Task: estimate the r2SCAN+rVV10 result for the etch step F2(g) → F (on the site's neighbour Si) + F (on the site's own Si), with the surface's Si-Si parted (the first reaction of F2 near the Si-Si back bond of (*Si)(*SiF)2SiF) on Si(110), with one F on each top Si atom (1.25 nm² cell).
Answer: out-of-plane dipole change per cell at the transition state (relative to the surface before reaction, positive outwards) -0.06 e Å and change in outward dipole moment per cell from the initial surface to the adsorbed products -0.03 e Å

Task: estimate the r2SCAN+rVV10 result for the reaction Zn(C2H5)2(g) → ZnC2H5* + C2H5* (dissociative adsorption; ZnC2H5 goes to the P atom and C2H5 to the In atom) at two top atoms that face each other across a trough (bare In and bare P) on bare InP(110) (1.47 nm² cell).
Answer: surface-normal dipole of the simulation cell at the TS minus that of the surface before reaction (positive outwards) 0.10 e Å and change in the cell's outward dipole with the products adsorbed, from the surface before the step 0.18 e Å

Task: estimate the r2SCAN+rVV10 result for the etch step (*N)2SiF2 + FNO(g) → (*N)SiF3 + *N(NO) (FNO breaking the Si-N back bond; once the site has reacted with 1 HF; the site also has a dative bond to *NH2) on β-Si3N4(0001) with 6.0 F and 6.0 NH per nm² (1.50 nm² cell).
Answer: change in outward dipole moment per cell from the initial surface to the adsorbed products -0.27 e Å

Q: What does r2SCAN+rVV10 give for a neutral Sc atom on Al's site in clean AlN(11-20) (1.07 nm² cell)?
A: The change in the cell's outward dipole (with Sc in the top atomic layer, from the slab with Sc in the fifth atomic layer) is 0.26 e Å, the change in the cell's outward dipole (with Sc in the second atomic layer, from the slab with Sc in the fifth atomic layer) is -0.01 e Å, the change in the cell's outward dipole (with Sc in the third atomic layer, from the slab with Sc in the fifth atomic layer) is 0.02 e Å and the change in the cell's outward dipole (with Sc in the fourth atomic layer, from the slab with Sc in the fifth atomic layer) is -0.01 e Å.

Q: What does r2SCAN+rVV10 give for the reaction O-H* + Al2Me6 → O-Al2Me5* + CH4 (first ligand exchange) on α-cristobalite SiO2(101) with 4.9 single silanols per nm² (1.63 nm² cell)?
A: The Δμz per cell (z outward, surface after the step minus surface before, any gaseous product removed) is 0.08 e Å.

Task: estimate the r2SCAN+rVV10 result for the reaction O-H* + InMe2(dmp) → O-InMe(dmp)* + CH4 (first ligand exchange; dmp = 3-dimethylaminopropyl) on hydroxylated α-Al2O3(0001) with 15.3 bridging OH per nm² (1.37 nm² cell).
Answer: Δμz per cell (z outward, surface after the step minus surface before, any gaseous product removed) 0.05 e Å

Task: estimate the r2SCAN+rVV10 result for a neutral Bi atom on Si's site in Si(001)-(2×1):H at −3.0% in-plane strain (2.22 nm² cell) (remark: a state is metallic, and so sensitive to the k-mesh).
Answer: change in the cell's outward dipole (with Bi in the third atomic layer (between the dimer rows), from the slab with Bi in the ninth atomic layer) 0.36 e Å, change in the cell's outward dipole (with Bi in the third atomic layer (under a dimer row), from the slab with Bi in the ninth atomic layer) 0.36 e Å, change in the cell's outward dipole (with Bi in the fourth atomic layer (between the dimer rows), from the slab with Bi in the ninth atomic layer) 0.35 e Å, change in the cell's outward dipole (with Bi in the fourth atomic layer (under a dimer row), from the slab with Bi in the ninth atomic layer) 0.37 e Å and change in the cell's outward dipole (with Bi in the sixth atomic layer, from the slab with Bi in the ninth atomic layer) 0.19 e Å

Task: estimate the r2SCAN+rVV10 result for the etch step (*Ge)SiH2Cl + HCl(g) → *GeH + SiH2Cl2(g) (HCl breaking the last Si-Ge back bond) on hydrogen-terminated germanium (111) with one Ge-H bond per top-layer atom (1.25 nm² cell).
Answer: out-of-plane dipole change per cell at the transition state (relative to the surface before reaction, positive outwards) -0.38 e Å, Hirshfeld charge of the reacting Ge in the TS 0.07 e, Hirshfeld charge of the reacting Si in the TS 0.29 e, Hirshfeld charge of the reacting Cl in the TS -0.25 e, Hirshfeld charge of the reacting H in the TS -0.03 e and outward surface dipole change per cell from before to after the step, with any gas-phase product removed 0.09 e Å

Q: What does r2SCAN+rVV10 give for the reaction O-H* + Zr(NMe2)4 → O-Zr(NMe2)3* + HNMe2 (first ligand exchange) on amorphous InGaZnO4 with 6.9 OH per nm² (1.16 nm² cell) (remark: one patch of a glass that a learned potential made)?
A: The Δμz per cell (z outward, surface after the step minus surface before, any gaseous product removed) is -0.05 e Å.

Q: What does r2SCAN+rVV10 give for the reaction PH3(g) + CH3* → PH2* + CH4(g) (exchange with a surface group; the molecule's H atom bonds to the surface group's C atom, and the rest of the molecule stays on the surface) at a surface Ga atom on (110) face of GaP, otherwise bare (a neighbouring P bears H, 1.25 nm² cell)?
A: The surface-normal dipole of the simulation cell at the TS minus that of the surface before reaction (positive outwards) is 0.30 e Å and the Δμz per cell (z outward, surface after the step minus surface before, any gaseous product removed) is -0.09 e Å.

Task: estimate the r2SCAN+rVV10 result for the etch step *YF2 + *O + HF(g) + HF(g) → *YF2-F + *O-H + HF(g) (HF splitting its H-F bond over YF2 and O, with a second HF as the proton's relay) on fluorinated bixbyite Y2O3(111), with 3.1 bridging F per nm² (1.94 nm² cell).
Answer: outward surface dipole change per cell from before to after the step, with any gas-phase product removed -0.36 e Å

Q: What does r2SCAN+rVV10 give for the etch step (*C)2(*CH)CH + HCl(g) → (*C)(*CH)CHCl + *CH (HCl breaking the C-C back bond) on C(100)-(2×1):H diamond with one H per dimer C (1.01 nm² cell)?
A: The out-of-plane dipole change per cell at the transition state (relative to the surface before reaction, positive outwards) is -0.58 e Å and the change in outward dipole moment per cell from the initial surface to the adsorbed products is -0.20 e Å.